Calculated properties

Compound, Space group, Case, Method, Remark, Axial ⁹³Nb hyperfine coupling b (A∥ = a + 2b) [MHz]
monoclinic HfO2, P21/c, "zirconium–niobium defect pair (Zr_{Hf}–Nb_{Hf}), charge 0, spin 1/2, about C1 symmetry, nucleus: Nb with 7 O at 2.00 to 2.26 Å, part of the defect and with the most spin", HSE06, "transition-metal guests' couplings missed their lab check; the orbital term is left out, and may be large", 108